Computed values

Compound, Symmetry, Case, Theory, Remark, Result
Ag-for-Ta substitution in amorphous Ir45Ta55, -, mean over sites, r2SCAN meta-GGA, not checked against measurements; a learned potential made the glass; only 2 sites gave a value, site-substitution energy against elemental bulk Ag and Ta 1.74 eV
transition state in the aqueous cleavage of the Si-O bond of Si(C(CH3)3)(CH3)2-OSiH3 (a cluster model of a silylated oxide or low-k film) by HF, -, "3 further explicit waters, etchant at 1 mol/L, direct path with no adduct; at this point: Si-F forms, Si-O breaks and 4 H transfers", B3LYP-D4/C-PCM, -, distance between the central Si and the leaving O 1.924 Å; magnitude of the imaginary vibrational frequency 549 cm-1; incipient Si–F bond length 1.883 Å; ∠(incoming group···central atom–leaving group) 166 deg
(10-10) surface of α-quartz SiO2 bearing 7.6 vicinal silanols per nm², -, "band of the symmetric C-H stretch of CH3 bonded to Si (3 modes per cell) at the reacting site after the step O-H* + SiMe3(NMe2) → O-SiMe3* + HNMe2, 1.3 nm² cell", r2SCAN+rVV10, the product may have lower forms, mean bond distance of the stretching bonds 1.094 Å; bond-projected interatomic force constant in Cartesian coordinates 30.1 eV/Å²
ordered Mg0.125Zn0.875Se, "F-43m, no. 216", "Sn_Mg, an ordered alloy", HSE06 hybrid DFT, -, "ZPL for capture of a valence-band hole (initial charge state +1) 1.43 eV; relaxation energy E_rel (hole capture, initial charge +1) 0.54 eV; mean phonon energy Eph for capture of a hole by the +1 charge state 22 meV; lower bound on the Huang–Rhys factor S for hole capture in charge state +1 24.3; classical hole capture barrier (q = +1) 0.37 eV; luminescence band maximum for radiative capture of a hole by the defect with charge +1 0.89 eV"
"adsorbed AlH3I → adsorbed AlH3 + adsorbed I on η2-CuAl(001) with Al/Cu termination, lattice axes labelled so that b < c < a", -, -, optB88-vdW//rev-vdW-DF2, this method puts whole depositions too far uphill, "surface reaction energy ΔE, each adsorbate in its own cell -0.03 eV"
a 3-layer stack of α-In2Se3-type Ga2Se3 (fourfold side down) in AbBcA BaAcB AbBcA stacking, -, "sites lettered from the bottom, anions in capitals", rev-vdW-DF2, not checked against measurements, lattice constant set equal to that of the freestanding monolayer 3.808 Å
homogeneous gas-phase protolytic reaction between Nb(CH3O)Cl4 and CH3OH producing Nb(CH3O)2Cl3 and HCl, -, -, ωB97X-D3(BJ), -, length of the reacting Nb–Cl bond in the first reactant 2.27 Å; BO_Mayer(Nb–Cl) of the reacting bond in reactant 1 1.08; Hirshfeld atomic charge on niobium in reactant 1 0.78 e; length of the reacting H–O bond in the second reactant 0.96 Å; MBO of the reacting H–O bond in reactant 2 0.98
aqueous complex formation ([Ge(H2O)4]^2+ + HPO4^2- = [Ge(H2PO4)(OH)(H2O)] + 2 H2O), -, "ligand, in any protonation state: phosphate", ωB97M-V/SMD//B3LYP-D4 with 12 explicit outer waters, this method missed its lab check; the method's mean absolute error on like measurements is 2.5 log units, log10 of the association constant at 25 °C 9.5; ΔrG⦵(25 °C) -54.2 kJ mol⁻¹
"bare, unpassivated (001) surface of the monoclinic polymorph of HfO2", -, "Cl atom (bonded to 2 Hf of the surface; Cl-surface Hf 2.51 to 2.79 Å) of reacted Si2Cl6 (split into Cl4Si2 (on O) and 2 × Cl (on Hf)), coverage 0.95 per nm²", r2SCAN ΔSCF on r2SCAN+rVV10 geometries, "not checked against measurements; the surface is metastable, as it has a lower form; other products may be lower", "Cl 2p3/2 binding energy shift relative to Cl bonded to Si in gas-phase Si2Cl6 -1.57 eV; Cl 2p3/2 BE shift, initial-state part (reference: Cl bonded to Si in gas-phase Si2Cl6) -0.17 eV; electronic relaxation part of the chlorine 2p3/2 XPS shift, referenced to Cl attached to Si in Si2Cl6 vapour -1.40 eV"
amorphous Ga-Zn oxide (Ga:Zn = 1:1), -, "Zn atom (neighbours O at 1.91, 1.94, 1.97 and 2.47 Å; nearest metal Ga at 2.80 Å; 2.73 Å from the defect) at an O vacancy (charge +2; the missing O was bonded to 2 Ga and 1 Zn; nearest metals Ga at 2.0 Å, Ga at 2.4 Å, Zn at 2.7 Å, Ga at 3.5 Å and Ga at 3.7 Å)", r2SCAN ΔSCF, "not checked against measurements; a learned potential made the glass; without the cell's charged background, about 0.2 eV higher per unit of positive charge", XPS chemical shift ΔEb of the Zn 2p level relative to its mean in the defect-free film 0.72 eV
ferroelectric o-phase (Pca21) ZrO2 (111) layer between two grounded Ru (0001) contacts, -, "6 cation planes thick, hcp Ru strained to fit the film, abrupt single-domain model, polarization counted from cubic fluorite, with 1/2 O removed and 1/2 N added for each outermost cation at its top interface", LDA on r2SCAN+rVV10 geometries, not checked against measurements, "ΔΦBn (mean of top and bottom interfaces, up minus down polarization) -0.16 eV; energy difference between polarization states (up minus down) -0.26 J/m^2"
Ru(0001) with no preadsorbed species, -, "band of the up-and-down vibration of H bonded to three Ru (mixed with the in-plane vibration of H bonded to three Ru; 3 modes per cell) at the reacting site after the step SiH3* → SiH2* + H* (earlier: SiH4 dissociates at its bond to H), 1.0 nm² cell", rev-vdW-DF2, "such values missed their lab check in r2SCAN+rVV10; other bonds also changed, which the equation doesn't show; the product may have lower forms", mean harmonic wavenumber weighted by IR intensity 1251 cm-1
baddeleyite (ZrO2), -, "Y_Zr–N_O pair, in its lowest form at each charge", DD-r2SCAN, not checked against measurements, "defect relaxation volume in charge state +3 at EF = E_VBM 12.8 Å^3; relaxation volume of the defect with charge +3, electron chemical potential at the CBM 13.8 Å^3"
As at the Σ5 (310)[001] symmetric tilt grain boundary in fcc Cu, -, one solute atom per 0.81 nm², r2SCAN meta-GGA, this method missed its lab check, "segregation energy at the most stable site, relative to a substitutional site in bulk Cu (negative = favorable segregation) -0.65 eV"
cubic diamond (C), -, "Ru_C, charge -1, spin 1/2, about C3v symmetry, nucleus: Ru with 12 C at 1.81 to 2.58 Å, part of the defect and with the most spin", PBEsol on HSE06 geometries, not checked against measurements, e²Qq/h for ¹⁰¹Ru -270 MHz
solution-phase equilibrium C2H8N2 + [Ni(C2H8N2)2(H2O)2]²⁺ ⇌ [Ni(C2H8N2)3]²⁺ + 2 H2O (solvent: water), -, "ligand, in any protonation state: ethylenediamine", PBE0-D3(BJ)/SMD//B3LYP-D4 with no outer waters, the same calculation in ωB97M-V/SMD missed its lab check; the method's mean absolute error on like measurements is 10.0 log units, log10 of the association constant at 25 °C 10.4